A surface Hf atom (bonded to 7 O, and to Cl of the adsorbate; 1.5 Å below the adsorbate-free surface's top heavy atom) beside the adsorbed product of the step HfCl3* → HfCl2* + Cl* (earlier: HfCl4 dissociates at its bond to Cl) on bare monoclinic-phase HfO2 (-111) substrate (coverage = 0.76/nm2) was studied in r2SCAN ΔSCF on r2SCAN+rVV10 geometries (remark: its lab check passed, but had no case like this; its calibration, in a metal, may not carry over; the product may have lower forms; less sure for a transition metal in a compound), where its Hf 4f7/2 binding energy (referenced to the vacuum level of the adsorbate-free surface, calibrated to one measured line) equals 21.60 eV. Within PBEsol ΔSCF on r2SCAN+rVV10 geometries, a Hf atom (in C7H12HfNO; bonded to O, N and 5 C, and to O of the surface) of the adsorbed product of the step O-Hf(C5H5)(NMe2)2* + H2O → O-Hf(C5H5)(NMe2)(OH)* + HNMe2 (earlier: HfCp(NMe2)3 binds at O-H and loses NMe2 as HNMe2) on OH-terminated α-cristobalite SiO2(101) bearing 4.9 single Si–OH groups per square nanometer (coverage = 0.61/nm2) (remark: its lab check passed, but had no case like this; its calibration, in a metal, may not carry over; the product may have lower forms; less sure for a transition metal in a compound) is found to have a Hf 4f7/2 binding energy (referenced to the vacuum level of the adsorbate-free surface, calibrated to one measured line) of 21.46 eV.